First-principles data

With DFT (r2SCAN), we obtain for Mn3O(CN2)2 (space group R3m) a cell volume per atom of 11.6 Å^3/atom.

With DFT (r2SCAN), we obtain for Zr2Rh2PbBi (space group P-4m2) a formation energy of -0.69 eV per atom.

With DFT (r2SCAN), we obtain for Ag2TcBr6 (space group Fm-3m) a crystal density of 5.23 g/cm^3, an energy above the convex hull of competing phases of 210 meV/atom and a cohesive energy of 2.54 eV per atom.

Calculations on Cs2RbHgF5 (space group Pmm2) with DFT (r2SCAN) yield a formation energy of -2.48 eV per atom.

With DFT (r2SCAN), we obtain for ErMoGa5 (space group P4/mmm) a crystal density of 7.91 g/cm^3, an energy above the convex hull of competing phases of 142 meV/atom and a density of states at the Fermi level of 0.37 per eV per atom.

With hybrid DFT (HSE06), we obtain for BeCO3·H2O (space group Pc) a formation energy of -1.61 eV per atom.

Calculations on ordered Cs0.2K0.8I (space group Pmma) with DFT (r2SCAN) yield a cell volume per atom of 56.1 Å^3/atom.

With r2SCAN+D4, we obtain for Ge2As2Te5 (space group P-3m1) a cell volume per atom of 27.6 Å^3/atom.